First-principles data

When the reaction O-H* + Ru(acac)2(CO)2 → O-Ru(acac)(CO)2* + Hacac (Ru(acac)2(CO)2 = bis(acetylacetonato)dicarbonylruthenium) at a full inhibitor layer of bis(dimethylamino)dimethylsilane (bound by SiMe2(NMe2)2 + H* → SiC4H12N* + C2H7N; 2.1 per nm²), less one molecule per cell, on amorphous SiO2 with 4.1×10¹⁴ OH/cm² (surface cell area 1.45 nm², p = 10 Pa) is calculated with transition-state theory on r2SCAN+rVV10 (remark: not checked against measurements; one patch of a glass that a learned potential made; the reference layer relaxed to a lower form; the slab has a lower form; with estimated vibrations), the 250 °C desorption rate constant of the gaseous product, as log10(k/s⁻¹) is 11.0 and the base-10 logarithm of the reactive sticking coefficient, 250 °C is -14.9.
When the reaction O-H* + Ru(EtCp)2 → O-Ru(EtCp)* + EtCpH (Ru(EtCp)2 = bis(ethylcyclopentadienyl)ruthenium) at a full inhibitor layer of acetylacetone (enol) (bound by Hacac + OH* → C5H7O2* + H2O; 2.0 per nm²), less one molecule per cell, on amorphous TiO2 with 4.1 OH per nm² (1.46 nm² cell, gas at 10 Pa) is calculated with transition-state theory on r2SCAN+rVV10 (remark: not checked against measurements; one patch of a glass that a learned potential made; with estimated vibrations), the 250 °C desorption rate constant of the gaseous product, as log10(k/s⁻¹) is 9.6 and the base-10 logarithm of the reactive sticking coefficient, 250 °C is -20.5.
When the reaction Ru(chd)(CO)2* + H2 → Ru(chd)(CO)2(H2) (which leaves the surface) on amorphous Si3N4 with 4.3 NH2 and 4.3 NH per nm², carrying the product of Ru(chd)(CO)3 → Ru(chd)(CO)2* + CO (surface cell area 1.16 nm², p = 10 Pa) is calculated with transition-state theory on r2SCAN+rVV10 (remark: not checked against measurements; its edge-sharing tetrahedra may be unusually reactive; one patch of a glass that a learned potential made; the slab has a lower form), the 250 °C desorption rate constant of the gaseous product, as log10(k/s⁻¹) is 12.4 and the base-10 logarithm of the reactive sticking coefficient, 250 °C is -7.9.
When the reaction Si-H* + AcOH → Si-OAc* + H2 (AcOH = acetic acid) on dimerized Si(100)-(2×1) surface saturated with one H atom per dimer atom (surface cell area 1.18 nm², p = 10 Pa) is calculated with transition-state theory on optB88-vdW//r2SCAN+rVV10 (remark: not checked against measurements), the 250 °C desorption rate constant of the gaseous product, as log10(k/s⁻¹) is 12.6.
We ran transition-state theory on r2SCAN+rVV10 on the reaction C2H5O* + H2 → EtOH + H* at a full inhibitor layer of ethanol (bound by EtOH + OH* → C2H5O* + H2O; 5.9 per nm²) on amorphous HfO2 with 6.7×10¹⁴ OH/cm² (surface cell area 1.19 nm², p = 10 Pa) (remark: this method missed its lab check on layers' densities and losses; one patch of a glass that a learned potential made; the reference surface relaxed to a lower form) and found that its 250 °C desorption rate constant of the gaseous product, as log10(k/s⁻¹) is 11.3 and its base-10 logarithm of the reactive sticking coefficient, 250 °C is -14.2.